Simulation summary

ordered PbS₀.₄Se₀.₂Te₀.₄ [I4mm] (under biaxial strain of +2% in the (110) plane) was studied in r²SCANh, where its calculated band gap equals 1.34 eV. C₂H₇N₃S₂ [P1̄] (under 3 GPa pressure) was studied in r²SCAN+rVV10 (remark: doubtful: the cell may not be fully relaxed), where its hole mass (harmonic mean over directions) equals 3.276 m_e. Within PBEsol, Zn4Mg3Se3Te4 [R3m] is found to have a volume of 27.5 Å³/atom. Within rev-vdW-DF2, Zn₄ScZr [P6₃mc] is found to have a density of states within about 0.4 eV of the Fermi level of 0.960 states/eV per atom. Within PET-OMat-S (machine-learned potential), RuIrCo [Pmm2] is found to have a bulk modulus of 239 GPa. Within PBEsol, BiPbIn₃ [P2₁/m] is found to have a volume of 27.9 Å³/atom. CuSiO₃ [Pmma] was studied in PBE0 (remark: not the ground state), where its largest spin moment on one atom equals 0.754 μB. Within PBEsol, Fe₂MgSr₃O₉ [P3m1] is found to have a largest spin moment on one atom of 2.231 μB.